Calculated properties

r2SCAN predicts that Ba on Al's site in Al7BN8 (space group Cm) (an ordered alloy, on the 4b site with 4 N neighbours at a mean 1.90 Å) has a nearest-neighbor Ba-N distance (charge state -1) of 2.39 angstrom and a Δr(Ba) from the lattice site, q = -1 of 0.15 angstrom.